Simulation summary

Sm(0001) [P6₃/mmc]/TiSi(001) [Pnma] junction | r2SCAN+rVV10 | work of separation W_sep: 2.94 J m⁻² | minimum atom–atom distance between film and substrate: 2.92 Å | contact potential difference Φ(film) − Φ(substrate): -0.668 eV